SiH$_{3}$N(CH$_{3}$)$_{2}$ adsorption on the Ru/Si-terminated CsCl-type RuSi(110) surface bearing 7.2 Cl per nm², 0.97 nm² cell; rev-vdW-DF2 (remark: the surface itself rearranges; the layer rearranges into a higher form than its reference, and a lower one may exist); shortest Si-Ru distance (adsorbate Si, surface Ru) 2.44 Å; shortest H-Ru distance (adsorbate H, surface Ru) 1.66 Å; max. C-N bond length (adsorbate) 1.46 Å; nitrogen–silicon bond length in the adsorbate 1.71 Å; max. Si-H bond length (adsorbate) 1.80 Å